ScZrSnC (P63mc), (11-20) surface, 5.0 Å film | GGA-PBEsol | γ_surf 1.99 J m-2
CoAg2Cu3(10-10) (P-3m1, trigonal), 6.9 Å film | HSE | E_vac − EF 4.25 eV
monoclinic LaNbO4, Ge on the Nb site (Ge_Nb), 1 in 4 | r²SCAN+D3(BJ) | net magnetic moment of the simulation cell (spin only) 1 μ_B | largest atomic spin magnetic moment 0.172 μ_B
Ga7AlAsSb7 (R3m, rhombohedral), neutral Al-on-Ga antisite (Al_Ga) (site 2 of 7), 48-atom cell | r²SCANh | calculated energy gap between occupied and unoccupied states 0.162 eV
Ag2GeSSe2(100) (Cmc2_1, orthorhombic), 18.2 Å film | r²SCAN+D3(BJ)-ATM | calculated minimum direct energy gap 0.920 eV
CaHgI2 (R-3m, rhombohedral) | N12 | hole eff. mass (directional harmonic avg.) 2.510 m_0
La4PdNi(101) (P4/mcc, tetragonal), 4.7 Å film | HSE03 | density of electronic states g(E) within roughly 0.2 eV on either side of the Fermi level 1.149 states/eV per atom
TaNbVN3 (P3m1, trigonal), C on the N site (C_N) (next to 3 Nb and 3 Ta), 16.7% C | GGA-PBEsol | reflectivity at 589 nm 47.92 % | optical constant n at 193 nm 2.395
Nb5Mo4Ru(110) (P4/mmm, tetragonal), 6.8 Å film | r²SCAN | E_vac − EF 4.64 eV
LiMnIrO6(11-20) (P312, trigonal), 5.0 Å film | r²SCAN+rVV10 | electron affinity (EA) 6.20 eV
Ga4Se3S (C2/m, monoclinic), sheet, 3 layers | PBEsol+D3(BJ) | hole eff. mass (directional harmonic avg.) 3.085 m_0
HfZr3P4 (Pm-3m, cubic), Sb on the P site (Sb_P) (next to 2 Hf and 4 Zr), 1 in 16 | mBEEF (remark: doubtful: it includes the strain energy of another functional's geometry) | energy of substitution 2.04 eV
Ta5Mo4 (P-3m1), W substituting for Mo (next to 8 Ta), 1 in 16 | HISS | density of electronic states g(E) within roughly 0.4 eV on either side of the Fermi level 0.641 states/eV per atom
V5Al(100) (Cmmm, orthorhombic), 6.4 Å film | HSE12s | E_vac − EF 5.13 eV
PbTe3 (P4/nmm, tetragonal), Se on the Te site (Se_Te) (next to 6 Te), 1 in 24 | r²SCAN | volumetric strain based on volume per atom -0.532 %
ZrAuIn(110) (F-43m, cubic), 11.3 Å film | HSE12s | E_vac − EF 4.16 eV